r²SCAN+rVV10 run on free-standing (110) slab of polar orthorhombic (Pca21) Hf0.5Zr0.5O2 with 5 cation layers, polar axis along c, alternating Hf and Zr planes, clean surfaces (remark: not checked against measurements) finished: mean M–(μ_2-O) bond distance on the face with the higher vacuum energy level = 1.99 angstrom, average Bader charge of 2-fold cation-coordinated oxygen at the higher-vacuum-level surface = -1.26 e, mean M–(μ_3-O) bond distance on the face with the higher vacuum energy level = 2.14 angstrom, average Bader charge of 3-fold cation-coordinated oxygen at the higher-vacuum-level surface = -1.34 e